## BaV3O8 [P21/m]
HSE results
calculated energy band gap: 2.5 eV